Simulation summary

Crystal & Space group & Case & Theory & Remark & Result \\
\hline
reaction 3 MoCl4(g) + 1/2 Si2Cl6(g) + 15/2 H2(g) → Mo3Si(s) + 15 HCl(g) & - & - & ωB97M(2) with measured sublimation enthalpies and rev-vdW-DF2's formation energy of the solid & the same calculation in ωB97M-V missed its lab check & ΔH$_{rxn}$(298 K) -0.22 eV \\
gas-phase reaction P(NHMe)3 → PH(NHMe)2 + HN=CH2 & - & - & ωB97M(2)//PBE0-D3(BJ) & not checked against measurements & enthalpy of activation at 298 K (one step) 280.5 kJ/mol \\
amorphous In-Zn oxide (In:Zn = 1:1) & - & In atom (neighbours O at 2.11, 2.16, 2.26, 2.30 and 2.38 Å; H at 1.86 Å; nearest metal Zn at 3.18 Å; 1.86 Å from the defect) at an O vacancy holding one H (charge +1; as H on metal; the missing O was bonded to 4 In; nearest metals In at 2.1 Å, In at 2.2 Å, In at 2.8 Å, Zn at 3.2 Å and In at 3.2 Å) & LAK on r2SCAN geometries & such values missed their lab check, which had only other elements; a learned potential made the glass; includes a lasting rearrangement of the glass & ¹¹⁵In nuclear quadrupole coupling constant (C_Q) -248 MHz; asymmetry η$_{Q}$ of the quadrupole coupling tensor 0.77 \\
alpha-Al2O3 & R-3c & F on O's site next to a vacancy of Al, charge -1, spin 1/2, about C1 symmetry, nucleus: F with 3 Al at 1.84 to 2.05 Å, part of the defect, 3.1 Å from the atom with the most spin & HSE06 & - & integrated spin magnetization in the atom's Voronoi volume 0.001 electrons; spin-up minus spin-down p occupation in the atom's PAW sphere 0.001 electrons \\
monoclinic ordered Hf$_{0.5}$Zr$_{0.5}$O$_{2}$ & Pc & substitutional Cu on the Hf site, μ$_{tot}$(q = +2) = 3 μB, μ$_{tot}$(q = +1) = 4 μB, q = +1 in a metastable atomic configuration & HSE06 & the same atoms are lower as another defect; one charge is never the lowest (negative U) & mass-weighted lattice relaxation ΔQ between the +2 and +1 charge states 3.14 amu^½ Å; largest atom displacement on changing charge state, +2/+1 0.28 Å \\
wurtzite BeO & P63mc & Ge on Be's site, charge +2, no free-carrier scattering, averaged over directions & PBEsol (partly with r2SCAN force constants) + T-matrix and Boltzmann transport & the same calculation in r2SCAN missed its lab check on dopants that give free carriers; the defect's scattering is probably a little low & defect density required to reduce the lattice thermal conductivity by 10% at room temperature 5.6e+18 cm^-3; defect density required to reduce the lattice thermal conductivity by 50% at room temperature 7e+19 cm^-3 \\
an isolated pair of neutral Ge and Kr atoms & - & lowest electronic state found, head-on collision, by centre-of-mass energy & scalar-relativistic MP2 & not checked against measurements & minimum internuclear distance at a collision energy of 1000 eV 0.610 Å; minimum internuclear distance at a collision energy of 3000 eV 0.4233 Å \\
an isolated pair of neutral Se and Hg atoms & - & lowest electronic state found, relative to the separate atoms & scalar-relativistic ωB97M-V & not checked against measurements & interaction energy at a separation of 0.35 Å 9328.3 eV; interaction energy at a separation of 0.4 Å 6434.2 eV; interaction energy at a separation of 0.45 Å 4544.3 eV; interaction energy at a separation of 0.5 Å 3237.1 eV; interaction energy at a separation of 0.6 Å 1716.8 eV; interaction energy at a separation of 0.7 Å 986.3 eV \\